Crystal & Symmetry & System & Method & Result \\
\hline
trigonal ordered Sn$_{0.25}$Ge$_{0.125}$Si$_{0.625}$ & P3m1 & -1.6% biaxial strain parallel to (0001) & DFT-r2SCAN & length of lattice vector a 3.987 angstrom; c-axis lattice parameter 13.51 angstrom; crystallographic density D$_{x}$ 4.022 g/cm³; nearest-neighbor distance averaged over all atoms 2.440 angstrom; distance from germanium to the closest atom in its first coordination shell 2.405 angstrom; largest Ge–ligand distance in the first coordination shell 2.434 angstrom \\
monoclinic Te$_{4}$Sb$_{3}$AsCl$_{4}$ & Cm & - & rVV10 & length of lattice vector a 12.64 angstrom; lattice constant b 8.355 angstrom; c-axis lattice parameter 9.409 angstrom; crystallographic density D$_{x}$ 4.795 g/cm³; nearest-neighbor distance averaged over all atoms 2.850 angstrom; β angle of the conventional unit cell 130.4 deg \\
LaAuZn2Ge & Fmm2 & - & DFT-PBEsol & length of lattice vector a 5.975 angstrom; lattice constant b 5.980 angstrom; c-axis lattice parameter 10.98 angstrom; crystallographic density D$_{x}$ 9.130 g/cm³; nearest-neighbor distance averaged over all atoms 2.679 angstrom; average bond length from Au to its 5 closest atoms 2.565 angstrom \\
Hf5BN4 & I4/m & at 6 GPa & DFT-r2SCAN & length of lattice vector a 7.206 angstrom; c-axis lattice parameter 4.532 angstrom; crystallographic density D$_{x}$ 13.54 g/cm³; nearest-neighbor distance averaged over all atoms 2.253 angstrom \\